First-principles data

According to HSE06 ΔSCF on r2SCAN+rVV10 geometries, a surface Si atom (bonded to O and 2 C, and to F of the adsorbate; 1.3 Å below the adsorbate-free surface's top heavy atom) beside reacted NF3 (split into CH3F2N (with CH3 from the slab, with no bond to the surface) and F (on Si)) on α-cristobalite SiO2(101) with 2.4 OSiMe3 and 2.4 OH per nm² (coverage 0.61 per nm²) (remark: its lab check passed, but had no case like this; one of several forms of this termination; other products may be lower) has a Si 2p3/2 binding energy (referenced to the vacuum level of the adsorbate-free surface, calibrated to one measured line) of 106.79 eV and a silicon 2p3/2 core-electron binding energy shift (ΔCEBE) from the same level in the substrate of -1.08 eV. At the HSE06 ΔSCF on r2SCAN+rVV10 geometries level, a surface Si atom (bonded to 3 Si, and to O of the adsorbate; level with the adsorbate-free surface's top heavy atom) beside reacted butanal (turned into C4H9O (with H from the slab, on Si)) on H-terminated Si(100)-(2×1) (one H per dimer atom) (coverage 0.85 per nm²) (remark: other products may be lower) shows a Si 2p3/2 binding energy (referenced to the vacuum level of the adsorbate-free surface, calibrated to one measured line) of 104.74 eV and a silicon 2p3/2 core-electron binding energy shift (ΔCEBE) from the same level in the substrate of 0.83 eV.